DFT results

Within PBEsol ΔSCF on r2SCAN+rVV10 geometries, a surface Ru atom (bonded to 4 H and 9 Ru, and to Si of the adsorbate; 0.3 Å above the adsorbate-free surface's top heavy atom; one of 2 alike) beside intact adsorbed SiH3(NMe2) on Ru(0001), with a full layer of H in fcc hollows (coverage 0.99 per nm²) (remark: its lab check passed, but had no case like this) is found to have a core-level Ru 3d5/2 binding energy (from the Fermi level, calibrated to one measured line) of 279.92 eV and a core-level Ru 3d5/2 binding-energy shift (relative to the substrate's own line) of -0.07 eV.